{"formula": "stannite copper cobalt tin sulphide", "xc": "r²SCAN", "crystal density [g/cm³]": 4.64, "measured": "density 4.56 g/cm³ (tetragonal, calculated from lattice parameters, X-ray)"}
{"formula": "WOCl2", "sg": "C2/c", "xc": "r²SCAN+U", "crystal density [g/cm³]": 4.61, "measured": "WOCl2 (monoclinic): density 5.92 g/cm³"}
{"formula": "Be₂CrF₆", "sg": "No. 87", "xc": "r²SCAN+U", "crystal density [g/cm³]": 2.38, "decomposition energy (negative if stable) [meV/atom]": 67}
{"formula": "K₃Ni₄F₁₂", "sg": "No. 229", "xc": "r²SCAN", "crystal density [g/cm³]": 3.95, "decomposition energy (negative if stable) [meV/atom]": 19, "cohesive energy [eV/atom]": 4.17, "DOS at EF [per eV per atom]": 0.89}